In3CuRh2La3 in P-62m, No. 189 by r²SCAN → perceptual lightness L* 79, a* (CIELAB colour) 0.00, color parameter b* 3, chroma (C*ab) 3
AlPdCoMn in F-43m, No. 216 by r²SCAN → perceptual lightness L* 78, a* (CIELAB colour) -4, color parameter b* 7, chroma (C*ab) 8
Mg4Rh7Ge6 in Im-3m by r²SCAN → perceptual lightness L* 78, a* (CIELAB colour) 0.00, color parameter b* -1, chroma (C*ab) 1
Ti4GeC2As in P-6m2, No. 187 by r²SCAN → perceptual lightness L* 74, a* (CIELAB colour) 1, color parameter b* 2, chroma (C*ab) 2
Ga4Zn3Ba in P4/mmm, No. 123 by r²SCAN → perceptual lightness L* 83, a* (CIELAB colour) -1, color parameter b* -3, chroma (C*ab) 3
V2Pd2C in R-3m by r²SCAN → perceptual lightness L* 83, a* (CIELAB colour) 0.00, color parameter b* 2, chroma (C*ab) 2
SnHf4Si in P4/mcc, No. 124 by r²SCAN → perceptual lightness L* 74, a* (CIELAB colour) 2, color parameter b* 2, chroma (C*ab) 3
Sn4AuCu3La2 in P-4m2, No. 115 by r²SCAN → perceptual lightness L* 79, a* (CIELAB colour) -1, color parameter b* 2, chroma (C*ab) 2
Ru6Hf5Mg in Immm, No. 71 by r²SCAN → perceptual lightness L* 75, a* (CIELAB colour) 2, color parameter b* 3, chroma (C*ab) 4
Zn5Au5La2 in Pmmm, No. 47 by r²SCAN → perceptual lightness L* 85, a* (CIELAB colour) -3, color parameter b* 14, chroma (C*ab) 14
Mg5Au4Ge in P4/mmm by r²SCAN → perceptual lightness L* 95, a* (CIELAB colour) -1, color parameter b* 3, chroma (C*ab) 3
PtPdSc2 in Fm-3m, No. 225 by r²SCAN → perceptual lightness L* 74, a* (CIELAB colour) 1, color parameter b* 34, chroma (C*ab) 34
PdRh3Sr2Ge4 in P-4m2, No. 115 by r²SCAN → perceptual lightness L* 78, a* (CIELAB colour) 3, color parameter b* 9, chroma (C*ab) 10
colusite Cu13Ge3WS16 by r²SCAN → perceptual lightness L* 65, a* (CIELAB colour) -8, color parameter b* 9, chroma (C*ab) 11
Sn3Ti5As in P6_3/mcm, No. 193 by r²SCAN → perceptual lightness L* 73, a* (CIELAB colour) 1, color parameter b* 1, chroma (C*ab) 2
In2CaN2 in R-3m, No. 166 by r²SCAN → perceptual lightness L* 67, a* (CIELAB colour) -1, color parameter b* 10, chroma (C*ab) 10
Al2GaPt4La in R-3m, No. 166 by r²SCAN → perceptual lightness L* 83, a* (CIELAB colour) -2, color parameter b* 14, chroma (C*ab) 14
Pd7In3 in C2/m by r²SCAN → perceptual lightness L* 83, a* (CIELAB colour) 0.00, color parameter b* 6, chroma (C*ab) 6
Ag3CuLa2 in Fmmm, No. 69 by r²SCAN → perceptual lightness L* 81, a* (CIELAB colour) 2, color parameter b* 11, chroma (C*ab) 11
Ga2Ta4N in Pbam, No. 55 by r²SCAN → perceptual lightness L* 76, a* (CIELAB colour) 1, color parameter b* 0.00, chroma (C*ab) 1
AuAgY in Cmcm, No. 63 by r²SCAN → perceptual lightness L* 77, a* (CIELAB colour) 2, color parameter b* 2, chroma (C*ab) 3
Bi2LaBa3O9 in P-3m1, No. 164 by r²SCAN → perceptual lightness L* 49, a* (CIELAB colour) -8, color parameter b* 4, chroma (C*ab) 9
ZnNi6W in P4/mmm, No. 123 by r²SCAN → perceptual lightness L* 84, a* (CIELAB colour) 2, color parameter b* 0.00, chroma (C*ab) 2
La2AlSi2 in P4/mbm by r²SCAN → perceptual lightness L* 80, a* (CIELAB colour) -2, color parameter b* 3, chroma (C*ab) 3
La5Mg in P4/mmm by r²SCAN → perceptual lightness L* 83, a* (CIELAB colour) 2, color parameter b* -4, chroma (C*ab) 4
AlCu2SrSe4 in I-42m, No. 121 by r²SCAN → perceptual lightness L* 51, a* (CIELAB colour) 7, color parameter b* -9, chroma (C*ab) 12
AuPdY2 in P4/mmm, No. 123 by r²SCAN → perceptual lightness L* 72, a* (CIELAB colour) -4, color parameter b* 20, chroma (C*ab) 20
Mg9InGa2 in P4/mmm by r²SCAN → perceptual lightness L* 92, a* (CIELAB colour) 2, color parameter b* 0.00, chroma (C*ab) 2
Ni4AgSe8 in F-43m, No. 216 by r²SCAN → perceptual lightness L* 74, a* (CIELAB colour) 2, color parameter b* 5, chroma (C*ab) 5
Ca2Au3Ge in Pmm2 by r²SCAN → perceptual lightness L* 75, a* (CIELAB colour) 3, color parameter b* -2, chroma (C*ab) 4
Pt2Ca2Sr in Cmc2_1, No. 36 by r²SCAN → perceptual lightness L* 71, a* (CIELAB colour) 3, color parameter b* 9, chroma (C*ab) 10
InRh2Hf2 in P4/mbm, No. 127 by r²SCAN → perceptual lightness L* 75, a* (CIELAB colour) -3, color parameter b* 1, chroma (C*ab) 3